r2SCAN+rVV10 gives rhombohedral Zr4InTe8 in R-3m a reflectance (450 nm) of 28 %, a reflectance (550 nm) of 30 %, a reflectance (633 nm) of 42 % and a reflectance (650 nm) of 44 %.